Task: estimate the HSE06 on r2SCAN geometries result for an O atom (bonded to 1 In and 2 Ga at 1.81 to 2.30 Å) in amorphous In-Ga-Zn-O (In:Ga:Zn = 1:2:1) (pristine, quenched model 6) (remark: such values missed their lab check; a learned potential made the glass).
Answer: quadrupole coupling C_Q of ¹⁷O 5.42 MHz

Q: What does LAK on r2SCAN geometries give for an O atom (bonded to 3 Ga; 2.77 Å from the defect) at interstitial H (charge -1; as H on metal; nearest metals Ga at 1.6 Å, Ga at 2.0 Å, Ga at 3.1 Å, Ga at 3.6 Å and Ga at 3.6 Å) in Ga₂O₃ in the amorphous state (remark: such values missed their lab check; a learned potential made the glass; usually not the lowest form at this charge)?
A: The quadrupole coupling C_Q of ¹⁷O is 5.97 MHz.

Q: What does LAK on r2SCAN geometries give for an O atom (bonded to 2 In, 1 Ga and 1 Zn; 2.57 Å from the defect) at interstitial H (charge -1; as H on metal; nearest metals In at 1.8 Å, Zn at 1.9 Å, Ga at 2.3 Å, In at 2.6 Å and In at 3.5 Å) in amorphous In-Ga-Zn-O (In:Ga:Zn = 2:3:1) (remark: such values missed their lab check; a learned potential made the glass; usually not the lowest form at this charge; includes a lasting rearrangement of the glass)?
A: The quadrupole coupling C_Q of ¹⁷O is -1.78 MHz.

Q: What does HSE06 on r2SCAN geometries give for an O atom (bonded to 2 In and 1 Ga; 3.29 Å from the defect) at an O vacancy holding two H (charge +2; as one H on metal and a hydroxyl; the missing O was bonded to 2 In and 1 Ga; nearest metals Ga at 1.9 Å, In at 2.2 Å, In at 2.2 Å, In at 3.4 Å and In at 3.7 Å) in amorphous indium-gallium oxide (2:1 In:Ga) (remark: such values missed their lab check; a learned potential made the glass)?
A: The quadrupole coupling C_Q of ¹⁷O is -4.95 MHz.

Q: What does LAK on r2SCAN geometries give for an O atom (bonded to 4 In; 2.96 Å from the defect) at interstitial H (charge -1; as H on metal; nearest metals Ga at 1.6 Å, In at 2.3 Å, Zn at 2.7 Å, In at 2.8 Å and In at 3.3 Å) in amorphous In-Ga-Zn-O (In:Ga:Zn = 3:2:1) (remark: such values missed their lab check; a learned potential made the glass; usually not the lowest form at this charge)?
A: The quadrupole coupling C_Q of ¹⁷O is -1.30 MHz.

Q: What does r²SCAN give for an O atom (bonded to 1 In, 1 Ga and 1 Zn; 1.64 Å from the defect) at interstitial H (charge +1; as a hydroxyl; nearest metals Ga at 2.3 Å, Zn at 2.3 Å, Zn at 2.7 Å, Ga at 2.8 Å and In at 3.0 Å) in low-density a-InGaZnO₄ model with ρ = 5.53 g·cm⁻³ (remark: such values missed their lab check; a learned potential made the glass)?
A: The quadrupole coupling C_Q of ¹⁷O is 3.77 MHz and the field-gradient asymmetry η is 0.57.

Task: estimate the HSE06 on r2SCAN geometries result for an O atom (bonded to 1 Ga and 2 Zn at 1.81 to 1.93 Å) in amorphous In-Ga-Zn-O (In:Ga:Zn = 1:1:4) (pristine, quenched model 6) (remark: such values missed their lab check; a learned potential made the glass).
Answer: quadrupole coupling C_Q of ¹⁷O 5.50 MHz

Task: estimate the LAK on r2SCAN geometries result for an O atom (neighbours Zn at 1.91 Å (which has 4 O), Zn at 1.94 Å (3 O), Zn at 2.00 Å (3 O), In at 2.16 Å (5 O); 2.59 Å from the defect) at an O vacancy holding one H (charge +1; as H on metal; the missing O was bonded to 1 In and 3 Zn; nearest metals Zn at 2.0 Å, Zn at 2.1 Å, In at 2.4 Å, Zn at 2.8 Å and Zn at 3.4 Å) in amorphous indium-zinc oxide (1:3 In:Zn) (remark: such values missed their lab check; a learned potential made the glass).
Answer: quadrupole coupling C_Q of ¹⁷O -1.47 MHz and field-gradient asymmetry η 0.80

Q: What does r²SCAN give for an O atom (bonded to 2 Ga and 2 Zn; 3.12 Å from the defect) at an O vacancy with one H 4.0 Å away (charge -1; as H on metal; the missing O was bonded to 2 Ga and 2 Zn; the metals nearest to the vacant site are Ga at 1.3 Å, Zn at 1.8 Å, Zn at 2.1 Å, Zn at 3.2 Å and Zn at 3.4 Å) in amorphous gallium-zinc oxide (1:1 Ga:Zn) (remark: such values missed their lab check; a learned potential made the glass; metals trap two of the electrons)?
A: The quadrupole coupling C_Q of ¹⁷O is -1.95 MHz and the field-gradient asymmetry η is 0.65.

Q: What does LAK on r2SCAN geometries give for an O atom (bonded to 3 In and 1 Zn; 2.63 Å from the defect) at an O vacancy holding two H (charge +2; as one H on metal and a hydroxyl; the missing O was bonded to 4 Zn; nearest metals Zn at 1.9 Å, Zn at 1.9 Å, Zn at 2.0 Å, Zn at 2.0 Å and Ga at 3.6 Å) in amorphous In-Ga-Zn oxide (In:Ga:Zn = 5:1:6) (remark: such values missed their lab check; a learned potential made the glass)?
A: The quadrupole coupling C_Q of ¹⁷O is 3.87 MHz.

Task: estimate the HSE06 on r2SCAN geometries result for an O atom (bonded to 1 In and 2 Ga; 3.89 Å from the defect) at an O vacancy (charge 0; the missing O was bonded to 1 In and 2 Ga; nearest metals Ga at 1.5 Å, In at 1.8 Å, Ga at 2.3 Å, Ga at 3.2 Å and Ga at 3.4 Å) in amorphous indium-gallium oxide (1:5 In:Ga) (remark: such values missed their lab check; a learned potential made the glass; the sign means little, as η is near 1).
Answer: quadrupole coupling C_Q of ¹⁷O -5.21 MHz

Task: estimate the HSE06 on r2SCAN geometries result for an O atom (bonded to 2 In and 1 Ga; 3.78 Å from the defect) at interstitial H (charge +1; as a hydroxyl; nearest metals In at 2.5 Å, Zn at 2.6 Å, In at 2.6 Å, Zn at 2.7 Å and Zn at 2.8 Å) in amorphous In-Ga-Zn-O (In:Ga:Zn = 2:1:3) (remark: such values missed their lab check; a learned potential made the glass).
Answer: quadrupole coupling C_Q of ¹⁷O 5.42 MHz

Q: What does HSE06 on r2SCAN geometries give for an O atom (bonded to 4 In at 2.08 to 2.36 Å) in amorphous In2O3 (defect-free, quenched sample 5) (remark: such values missed their lab check; a learned potential made the glass)?
A: The quadrupole coupling C_Q of ¹⁷O is -3.59 MHz.

Q: What does HSE06 on r2SCAN geometries give for an O atom (bonded to 1 In and 2 Ga; 3.36 Å from the defect) at an O vacancy (charge 0; the missing O was bonded to 1 In and 2 Ga; nearest metals In at 1.4 Å, Ga at 1.8 Å, Ga at 2.3 Å, In at 3.5 Å and In at 3.5 Å) in amorphous In-Ga-Zn-O (In:Ga:Zn = 3:1:1) (remark: such values missed their lab check; a learned potential made the glass; it may ionize in a larger cell)?
A: The quadrupole coupling C_Q of ¹⁷O is 5.91 MHz.

Task: estimate the r²SCAN result for an O atom (bonded to 3 Ga; 3.41 Å from the defect) at interstitial H (charge -1; as a hydroxyl; nearest metals Ga at 2.4 Å, Ga at 2.4 Å, Ga at 2.7 Å, Zn at 2.8 Å and Ga at 3.1 Å) in amorphous gallium-zinc oxide (2:1 Ga:Zn) (remark: such values missed their lab check; a learned potential made the glass; metals trap two of the electrons; includes a lasting rearrangement of the glass).
Answer: quadrupole coupling C_Q of ¹⁷O 6.02 MHz and field-gradient asymmetry η 0.42

Task: estimate the HSE06 on r2SCAN geometries result for an O atom (bonded to 2 In and 1 Ga; 3.19 Å from the defect) at an O vacancy (charge 0; the missing O was bonded to 3 In and 1 Ga; nearest metals In at 1.7 Å, In at 2.0 Å, In at 2.4 Å, Ga at 2.4 Å and Ga at 3.4 Å) in amorphous In-Ga oxide (In:Ga = 1:1) (remark: such values missed their lab check; a learned potential made the glass).
Answer: quadrupole coupling C_Q of ¹⁷O 4.41 MHz

Task: estimate the HSE06 on r2SCAN geometries result for an O atom (bonded to 2 In and 2 Zn at 1.95 to 2.20 Å) in amorphous indium-zinc oxide (2:1 In:Zn) (pristine, quenched model 5) (remark: such values missed their lab check; a learned potential made the glass).
Answer: quadrupole coupling C_Q of ¹⁷O -2.08 MHz

Q: What does LAK on r2SCAN geometries give for an O atom (bonded to 2 Ga; 3.29 Å from the defect) at an O vacancy holding two H (charge 0; as two H on metals; the missing O was bonded to 2 In and 1 Ga; nearest metals Ga at 1.9 Å, Ga at 2.7 Å, In at 2.9 Å, Ga at 3.2 Å and In at 3.3 Å) in amorphous indium-gallium oxide (1:2 In:Ga) (remark: such values missed their lab check; a learned potential made the glass; the sign means little, as η is near 1)?
A: The quadrupole coupling C_Q of ¹⁷O is 4.90 MHz.

Task: estimate the r²SCAN result for an O atom (bonded to 2 In and 2 Zn at 1.92 to 2.18 Å) in amorphous In-Zn oxide (In:Zn = 1:2) (defect-free, quenched sample 6) (remark: such values missed their lab check; a learned potential made the glass; the sign means little, as η is near 1).
Answer: quadrupole coupling C_Q of ¹⁷O -1.26 MHz and field-gradient asymmetry η 0.95

Q: What does r²SCAN give for an O atom (bonded to 4 In; 3.26 Å from the defect) at an O vacancy (charge 0; the missing O was bonded to 4 In; nearest metals In at 1.5 Å, In at 2.2 Å, In at 2.2 Å, In at 2.5 Å and In at 3.7 Å) in amorphous indium-gallium oxide (3:1 In:Ga) (remark: such values missed their lab check; a learned potential made the glass; the sign means little, as η is near 1)?
A: The quadrupole coupling C_Q of ¹⁷O is -1.87 MHz and the field-gradient asymmetry η is 0.90.

Task: estimate the LAK on r2SCAN geometries result for an O atom (bonded to 1 In and 3 Ga; 3.44 Å from the defect) at interstitial H (charge +1; as a hydroxyl; nearest metals Ga at 2.3 Å, Zn at 2.3 Å, Ga at 2.4 Å, Ga at 2.5 Å and In at 2.8 Å) in amorphous In-Ga-Zn-O (In:Ga:Zn = 1:4:1) (remark: such values missed their lab check; a learned potential made the glass).
Answer: quadrupole coupling C_Q of ¹⁷O 3.50 MHz

Task: estimate the HSE06 on r2SCAN geometries result for an O atom (bonded to 2 In and 1 Zn at 2.07 to 2.10 Å) in amorphous indium-zinc oxide (5:1 In:Zn) (pristine, quenched model 3) (remark: such values missed their lab check; a learned potential made the glass).
Answer: quadrupole coupling C_Q of ¹⁷O -4.32 MHz

Q: What does HSE06 on r2SCAN geometries give for an O atom (bonded to 3 Ga and 1 Zn at 1.90 to 2.13 Å) in amorphous gallium-zinc oxide (5:1 Ga:Zn) (pristine, quenched model 7) (remark: such values missed their lab check; a learned potential made the glass; the sign means little, as η is near 1)?
A: The quadrupole coupling C_Q of ¹⁷O is -2.40 MHz.

Q: What does r²SCAN give for an O atom (bonded to 4 In at 2.05 to 2.29 Å) in amorphous In-Ga-Zn oxide (In:Ga:Zn = 10:1:1) (defect-free, quenched sample 6) (remark: such values missed their lab check; a learned potential made the glass)?
A: The quadrupole coupling C_Q of ¹⁷O is 1.58 MHz and the field-gradient asymmetry η is 0.74.

Q: What does r²SCAN give for an O atom (neighbours Zn at 1.90 Å (which has 4 O), Zn at 1.91 Å (3 O), Zn at 1.94 Å (4 O), Zn at 2.07 Å (4 O); 3.23 Å from the defect) at an O vacancy holding two H (charge 0; as two H on metals; the missing O was bonded to 1 Ga and 3 Zn; nearest metals Ga at 1.8 Å, Zn at 2.0 Å, Zn at 2.7 Å, Zn at 2.8 Å and Zn at 3.1 Å) in amorphous gallium-zinc oxide (1:5 Ga:Zn) (remark: such values missed their lab check; a learned potential made the glass)?
A: The quadrupole coupling C_Q of ¹⁷O is -1.32 MHz and the field-gradient asymmetry η is 0.52.

Q: What does r²SCAN give for an O atom (bonded to 2 Ga and 2 Zn; 3.47 Å from the defect) at an O vacancy holding one H (charge +1; as H on metal; the missing O was bonded to 2 Ga and 2 Zn; nearest metals Zn at 1.7 Å, Ga at 1.9 Å, Ga at 2.3 Å, Zn at 2.4 Å and Ga at 3.4 Å) in amorphous In-Ga-Zn oxide (In:Ga:Zn = 1:3:2) (remark: such values missed their lab check; a learned potential made the glass)?
A: The quadrupole coupling C_Q of ¹⁷O is 2.67 MHz and the field-gradient asymmetry η is 0.63.

Task: estimate the r²SCAN result for an O atom (bonded to 2 In and 1 Ga at 1.85 to 2.19 Å) in amorphous In-Ga-Zn-O (In:Ga:Zn = 4:1:1) (pristine, quenched model 6) (remark: such values missed their lab check; a learned potential made the glass).
Answer: quadrupole coupling C_Q of ¹⁷O 3.77 MHz and field-gradient asymmetry η 0.30

Task: estimate the HSE06 on r2SCAN geometries result for an O atom (bonded to 2 Ga and 1 Zn; 2.82 Å from the defect) at an O vacancy holding one H (charge -1; as H on metal; the missing O was bonded to 3 Ga; nearest metals Ga at 1.5 Å, Ga at 1.9 Å, Ga at 2.0 Å, Zn at 2.5 Å and Zn at 3.4 Å) in amorphous gallium-zinc oxide (1:2 Ga:Zn) (remark: such values missed their lab check; a learned potential made the glass; it may ionize in a larger cell; metals trap two of the electrons, and in HSE06 such forms are almost never as stable as charge +1; the sign means little, as η is near 1).
Answer: quadrupole coupling C_Q of ¹⁷O 5.48 MHz

Task: estimate the r²SCAN result for an O atom (bonded to 1 In and 2 Zn at 1.86 to 2.10 Å) in amorphous In-Ga-Zn-O (In:Ga:Zn = 2:1:2) (pristine, quenched model 6) (remark: such values missed their lab check; a learned potential made the glass).
Answer: quadrupole coupling C_Q of ¹⁷O 3.35 MHz and field-gradient asymmetry η 0.13

Q: What does r²SCAN give for an O atom (bonded to 4 Zn; 2.60 Å from the defect) at an O vacancy with one H 4.0 Å away (charge -1; as H on metal; the missing O was bonded to 2 In and 2 Zn; the metals nearest to the vacant site are In at 1.3 Å, In at 1.7 Å, In at 2.8 Å, Zn at 3.8 Å and Ga at 3.8 Å) in amorphous In-Ga-Zn oxide (In:Ga:Zn = 3:1:2) (remark: such values missed their lab check; a learned potential made the glass; metals trap two of the electrons, and in HSE06 such forms are almost never as stable as charge +1)?
A: The quadrupole coupling C_Q of ¹⁷O is 1.08 MHz and the field-gradient asymmetry η is 0.54.

Task: estimate the HSE06 on r2SCAN geometries result for an O atom (bonded to 1 Ga and 2 Zn at 1.84 to 1.94 Å) in amorphous In-Ga-Zn oxide (In:Ga:Zn = 1:3:6) (defect-free, quenched sample 6) (remark: such values missed their lab check; a learned potential made the glass).
Answer: quadrupole coupling C_Q of ¹⁷O 5.09 MHz